orthorhombic YWO4 [Cmmm] by r²SCAN+U => shear modulus 82 GPa, Young's modulus 216 GPa
ilmenite-type CuVO3 [R-3] by r²SCAN+rVV10 => shear modulus 44 GPa, Young's modulus 122 GPa
TlAgCd2Se4 [Cm] by r2SCAN => shear modulus 13 GPa, Young's modulus 36 GPa
orthorhombic ordered Mg0.4Cd0.2Zn0.4Se [Imm2] by r2SCAN => shear modulus 21 GPa, Young's modulus 56 GPa
hexagonal Ba5Zn3Ga2Pb [P-6m2] by r2SCAN => shear modulus 17 GPa, Young's modulus 43 GPa
orthorhombic ScNbB3 [Cmcm] by r2SCAN => shear modulus 211 GPa, Young's modulus 485 GPa
trigonal La9Co2In3 [P-3m1] by r2SCAN => shear modulus 21 GPa, Young's modulus 54 GPa
epsilon-NiIn [P6/mmm] by r2SCAN => shear modulus 59 GPa, Young's modulus 152 GPa
cubic ordered Hf0.75Ti0.25C [Pm-3m] by r2SCAN => shear modulus 191 GPa, Young's modulus 455 GPa
orthorhombic silver indium sulfide by r2SCAN => shear modulus 15 GPa, Young's modulus 41 GPa
orthorhombic Th6NiC4 [Cmcm] by r2SCAN => shear modulus 50 GPa, Young's modulus 129 GPa
YNi5Ge3 [Pnma] by r2SCAN => shear modulus 57 GPa, Young's modulus 152 GPa
tetragonal zirconium germanate (ZrGeO4) [I41/amd] by r2SCAN => shear modulus 89 GPa, Young's modulus 235 GPa
MnPd3Ge2 [Pnma] by r2SCAN => shear modulus 50 GPa, Young's modulus 134 GPa
ZnRh2O4 [Fd-3m] by r2SCAN => shear modulus 63 GPa, Young's modulus 171 GPa
Y2NiGe6 [Cmce] by r2SCAN => shear modulus 72 GPa, Young's modulus 174 GPa